First-principles data

| Formula | Theory | Mean distance from the Mn site to its 12 nearest neighbours [Å] |
|---|---|---|
| zeta-MnZn13 | PBEsol | 2.555 |